{"formula": "ordered Cd0.5Zn0.5S", "sg": "Pmc21", "xc": "r2SCAN", "remark": "signs depend on the cell's orientation", "second-harmonic generation coefficient d33 [pm/V]": 13.9, "second-harmonic generation coefficient d32 [pm/V]": -6.54, "second-harmonic generation coefficient d31 [pm/V]": -4.81}
{"formula": "In2AlF9", "sg": "P321", "xc": "r2SCAN", "remark": "signs depend on the cell's orientation", "second-harmonic generation coefficient d11 [pm/V]": -0.08}
{"formula": "AgIn5Te8", "sg": "P-42m", "xc": "r2SCAN", "remark": "signs depend on the cell's orientation", "second-harmonic generation coefficient d14 [pm/V]": -137}
{"formula": "ZnIn2Te2Se2", "sg": "P1", "xc": "r2SCAN", "remark": "signs depend on the cell's orientation", "second-harmonic generation coefficient d32 [pm/V]": -4.13, "second-harmonic generation coefficient d22 [pm/V]": 4.06, "second-harmonic generation coefficient d13 [pm/V]": -1.52, "second-harmonic generation coefficient d31 [pm/V]": 0.29}
{"formula": "RbBe2(BO3)F2", "sg": "R32", "xc": "r2SCAN", "remark": "signs depend on the cell's orientation", "second-harmonic generation coefficient d11 [pm/V]": 0.52}
{"formula": "SrMg2Ga2N4", "sg": "Cm", "xc": "r2SCAN", "remark": "signs depend on the cell's orientation", "second-harmonic generation coefficient d13 [pm/V]": 7.56, "second-harmonic generation coefficient d11 [pm/V]": 6.19, "second-harmonic generation coefficient d12 [pm/V]": -6.01, "second-harmonic generation coefficient d31 [pm/V]": -2.06, "second-harmonic generation coefficient d33 [pm/V]": -1.80, "second-harmonic generation coefficient d32 [pm/V]": 1.30}
{"formula": "Hf3GeO8", "sg": "I-42m", "xc": "r2SCAN", "remark": "signs depend on the cell's orientation", "second-harmonic generation coefficient d14 [pm/V]": 2.54}
{"formula": "CsPbF3", "sg": "R3c", "xc": "r2SCAN", "remark": "signs depend on the cell's orientation", "second-harmonic generation coefficient d33 [pm/V]": 1.68, "second-harmonic generation coefficient d31 [pm/V]": 0.38, "second-harmonic generation coefficient d22 [pm/V]": -0.30}
{"formula": "Ga2TeSe2", "sg": "Cc", "xc": "r2SCAN", "remark": "signs depend on the cell's orientation", "second-harmonic generation coefficient d33 [pm/V]": -48.7, "second-harmonic generation coefficient d11 [pm/V]": -19.1, "second-harmonic generation coefficient d31 [pm/V]": 19.0, "second-harmonic generation coefficient d32 [pm/V]": 17.5, "second-harmonic generation coefficient d13 [pm/V]": -7.17, "second-harmonic generation coefficient d12 [pm/V]": -4.89}
{"formula": "K3VO(CO3)(O2)2", "sg": "Cm", "xc": "r2SCAN", "remark": "signs depend on the cell's orientation", "second-harmonic generation coefficient d11 [pm/V]": 2.56, "second-harmonic generation coefficient d13 [pm/V]": 1.96, "second-harmonic generation coefficient d31 [pm/V]": 1.64, "second-harmonic generation coefficient d12 [pm/V]": -1.07, "second-harmonic generation coefficient d32 [pm/V]": 0.80, "second-harmonic generation coefficient d33 [pm/V]": -0.14}
{"formula": "BaCaMgAs2", "sg": "Cmc21", "xc": "r2SCAN", "remark": "signs depend on the cell's orientation", "second-harmonic generation coefficient d33 [pm/V]": -32.7, "second-harmonic generation coefficient d31 [pm/V]": -7.97, "second-harmonic generation coefficient d32 [pm/V]": 2.71}
{"formula": "ordered CdSiAs0.5P1.5", "sg": "C2", "xc": "r2SCAN", "remark": "signs depend on the cell's orientation", "second-harmonic generation coefficient d23 [pm/V]": 70.9, "second-harmonic generation coefficient d16 [pm/V]": -67.2, "second-harmonic generation coefficient d14 [pm/V]": 50.4, "second-harmonic generation coefficient d22 [pm/V]": 1.20}
{"formula": "RbAlSiO4", "sg": "Pna21", "xc": "r2SCAN", "remark": "signs depend on the cell's orientation", "second-harmonic generation coefficient d32 [pm/V]": 0.44, "second-harmonic generation coefficient d33 [pm/V]": -0.26, "second-harmonic generation coefficient d31 [pm/V]": 0.00}
{"formula": "BaCaCdSb2", "sg": "Cmc21", "xc": "r2SCAN", "remark": "signs depend on the cell's orientation", "second-harmonic generation coefficient d31 [pm/V]": -24.2, "second-harmonic generation coefficient d32 [pm/V]": -5.64, "second-harmonic generation coefficient d33 [pm/V]": 5.50}
{"formula": "YScO2(O2)", "sg": "Cm", "xc": "r2SCAN", "remark": "signs depend on the cell's orientation", "second-harmonic generation coefficient d32 [pm/V]": 1.79, "second-harmonic generation coefficient d12 [pm/V]": 1.67, "second-harmonic generation coefficient d13 [pm/V]": 1.48, "second-harmonic generation coefficient d11 [pm/V]": -1.27, "second-harmonic generation coefficient d33 [pm/V]": -0.78, "second-harmonic generation coefficient d31 [pm/V]": 0.22}
{"formula": "hexagonal BaBr2", "xc": "r2SCAN", "remark": "signs depend on the cell's orientation", "second-harmonic generation coefficient d11 [pm/V]": -0.81}
{"formula": "Na4SnSe4", "sg": "P-421c", "xc": "r2SCAN", "remark": "signs depend on the cell's orientation", "second-harmonic generation coefficient d14 [pm/V]": 11.2}
{"formula": "Lu3AlO6", "sg": "Cmc21", "xc": "r2SCAN", "remark": "signs depend on the cell's orientation", "second-harmonic generation coefficient d33 [pm/V]": -0.89, "second-harmonic generation coefficient d31 [pm/V]": 0.63, "second-harmonic generation coefficient d32 [pm/V]": 0.28}
{"formula": "C5H10ErNO8", "sg": "P21", "xc": "r2SCAN", "remark": "signs depend on the cell's orientation", "second-harmonic generation coefficient d22 [pm/V]": -0.36, "second-harmonic generation coefficient d23 [pm/V]": 0.22, "second-harmonic generation coefficient d16 [pm/V]": 0.16, "second-harmonic generation coefficient d14 [pm/V]": -0.15}
{"formula": "P2Te2O9", "sg": "Cc", "xc": "r2SCAN", "remark": "signs depend on the cell's orientation", "second-harmonic generation coefficient d33 [pm/V]": -2.34, "second-harmonic generation coefficient d12 [pm/V]": 1.02, "second-harmonic generation coefficient d32 [pm/V]": -0.77, "second-harmonic generation coefficient d11 [pm/V]": 0.62, "second-harmonic generation coefficient d31 [pm/V]": -0.08, "second-harmonic generation coefficient d13 [pm/V]": -0.06}
{"formula": "Pb3ZrTi2O9", "sg": "Pmm2", "xc": "r2SCAN", "remark": "signs depend on the cell's orientation", "second-harmonic generation coefficient d31 [pm/V]": 15.1, "second-harmonic generation coefficient d32 [pm/V]": 13.7, "second-harmonic generation coefficient d33 [pm/V]": -1.11}
{"formula": "MgZrRhAl", "sg": "F-43m", "xc": "r2SCAN", "remark": "signs depend on the cell's orientation", "second-harmonic generation coefficient d14 [pm/V]": -93.8}
{"formula": "SnS", "sg": "Cmc21", "xc": "r2SCAN", "remark": "signs depend on the cell's orientation", "second-harmonic generation coefficient d33 [pm/V]": 92.3, "second-harmonic generation coefficient d31 [pm/V]": 72.6, "second-harmonic generation coefficient d32 [pm/V]": -62.1}
{"formula": "Cu2ZnSiSe4", "sg": "I-42m", "xc": "r2SCAN", "remark": "signs depend on the cell's orientation", "second-harmonic generation coefficient d14 [pm/V]": -30.8}